Computed values

| formula | case | functional | remark | base-10 logarithm of the reactive sticking coefficient at 300 °C |
|---|---|---|---|---|
| F loss from MoF6* to give MoF5* and F* on the Si-terminated (110) facet of Mo3Si already carrying 17.7 Mo adatoms per nm² | 1.35 nm² cell | harmonic transition-state theory on rev-vdW-DF2 | this method missed its lab check on clean surfaces' barriers; no saddle, as the path falls straight to the products; may be too fast, as any rise to the separated fragments isn't counted | 0.0 |